Calculated properties

1. polar orthorhombic hafnia-type HfO2(210) covered by K(110): r²SCAN+rVV10 (remark: this method failed a lab check: a work of adhesion's change between two substrates) work of separation 0.80 J m-2, min(W_sep, 2γ_metal) 0.26 J m-2, θc 0 °
2. CoSi2(111) covered by Pb(111): r²SCAN+rVV10 work of separation 1.67 J m-2, min(W_sep, 2γ_metal) 0.93 J m-2, θc 0 °, interface spacing 2.67 angstrom
3. tetragonal Ta2Se(001) on cubic YN(100): r²SCAN+rVV10 (remark: this method failed a lab check: work of separation) work of separation 0.60 J m-2
4. MgGa2O4(001) covered by Pt(001): r²SCAN+rVV10 (remark: this method failed a lab check: a work of adhesion's change between two substrates) work of separation 1.13 J m-2, min(W_sep, 2γ_metal) 1.13 J m-2, θc 123 °
5. monoclinic Bi2O3(010) on monoclinic LuNbO4(010): r²SCAN+rVV10 work of separation 0.44 J m-2, minimum distance across the interface d_min 2.20 angstrom, interface dipole -0.64 eV
6. monoclinic Pt3Si(10-1) on rutile RuO2(100): r²SCAN+rVV10 work of separation 2.09 J m-2, minimum distance across the interface d_min 1.65 angstrom, work function difference (film minus the substrate) -0.68 eV
7. Pa-3 PdAs2(100) on Pnma Cr3C2(001): r²SCAN+rVV10 work of separation 2.94 J m-2, minimum distance across the interface d_min 2.34 angstrom, work function difference (film minus the substrate) 0.09 eV
8. CsCl-type HoHg(110) on pyrochlore La2Zr2O7(110): r²SCAN+rVV10 (remark: this method failed a lab check: work of separation) work of separation 1.32 J m-2
9. Pnma SrY2O4(101) on P21/m Zn3Mo2O9(001): r²SCAN+rVV10 work of separation 1.41 J m-2, minimum distance across the interface d_min 1.89 angstrom, interface dipole -1.21 eV
10. tetragonal ZnSnAs2(100) on cubic ZnSe(100), lattice match 2: r²SCAN+rVV10 work of separation 1.43 J m-2, closest atomic contact across the interface 2.38 angstrom, interface dipole -0.14 eV
11. I4/mmm Ca4P2O(101) on R3c Ag3AsS3(11-20): r²SCAN+rVV10 work of separation 1.35 J m-2, minimum distance across the interface d_min 2.49 angstrom, interface dipole -1.87 eV
12. Pna21 BiInO3(100) on Fd-3m Ge(110): r²SCAN+rVV10 work of separation 1.49 J m-2, minimum distance across the interface d_min 1.85 angstrom, interface dipole -0.45 eV
13. B-ended ZrB2(0001) covered by Y(0001): r²SCAN+rVV10 work of separation 5.40 J m-2, min(W_sep, 2γ_metal) 2.42 J m-2, θc 0 °, interface spacing 1.88 angstrom
14. BaWO4(101) covered by Co(0001): r²SCAN+rVV10 (remark: this method failed a lab check: a work of adhesion's change between two substrates) work of separation 0.55 J m-2, min(W_sep, 2γ_metal) 0.55 J m-2, θc 142 °
15. Fd-3m SrPd2(111) on P-31m Ta2N(0001): r²SCAN+rVV10 work of separation 2.99 J m-2, minimum distance across the interface d_min 2.72 angstrom, work function difference (film minus the substrate) -1.85 eV
16. β-WP2(010) on tetragonal TiGa3(112): r²SCAN+rVV10 work of separation 1.93 J m-2, minimum distance across the interface d_min 2.37 angstrom, work function difference (film minus the substrate) 0.76 eV
17. tetragonal CdGeAs2(110) on tetragonal CdSiAs2(110), lattice match 3: r²SCAN+rVV10 work of separation 0.93 J m-2, closest atomic contact across the interface 2.35 angstrom, interface dipole 0.02 eV
18. Pmc21 InGaN2(010) [wurtzite (10-10)] on P3121 Se(10-10): r²SCAN+rVV10 work of separation 1.06 J m-2, minimum distance across the interface d_min 1.90 angstrom, interface dipole -0.77 eV
19. P-6m2 NbN(10-11) on Pnma BaCu2S2(100): r²SCAN+rVV10 (remark: this method failed a lab check: work of separation) work of separation 3.02 J m-2
20. cubic BP(110) on cubic PtP2(110): r²SCAN+rVV10 work of separation 2.39 J m-2, minimum distance across the interface d_min 1.97 angstrom, interface dipole 0.45 eV
21. cubic Ir(111) on cubic Pd3Sn(111): r²SCAN+rVV10 work of separation 4.00 J m-2, minimum distance across the interface d_min 2.78 angstrom, work function difference (film minus the substrate) 0.80 eV
22. TiN(001) on VC(001) (rock salt structure): r²SCAN+rVV10 work of separation 1.49 J m-2, min(W_sep, 2γ_metal) 1.49 J m-2, θc 100 °, interface spacing 2.48 angstrom
23. hexagonal ZrB2(0001) on orthorhombic Zr3N4(100): r²SCAN+rVV10 (remark: this method failed a lab check: work of separation) work of separation 3.99 J m-2
24. Ti-ended TiB2(0001) covered by Zn(0001): r²SCAN+rVV10 work of separation 3.65 J m-2, min(W_sep, 2γ_metal) 1.15 J m-2, θc 0 °, interface spacing 2.23 angstrom